With B3LYP-D4/C-PCM, we obtain for the third transition state (TS3) in the mechanism by which HF breaks the Si–Ge bond of SiF<sub>3</sub>-Ge(SiH<sub>3</sub>)<sub>3</sub> (a cluster representing SiGe) in water (3 further explicit waters, etchant at 1 mol/L, associative path; at this point: Si-O forms and H transfer) a Si-Ge bond distance (bond to the leaving group) of 4.209 Å, a magnitude of the imaginary vibrational frequency of 774 cm-1, a length of the forming Si–O bond of 2.039 Å and an entering group–reaction centre–leaving group angle of 89 deg.